First-principles data

compound, symmetry, system, functional, calculated band-gap energy [eV]
thortveitite-type Sc₂Ge₂O₇, C2/m, ε_biax = +0.75% in the (100) plane, hybrid DFT (HSE06), 6.27
half-Heusler HfPtGe, F-43m, -, DFT (PBEsol), 1.15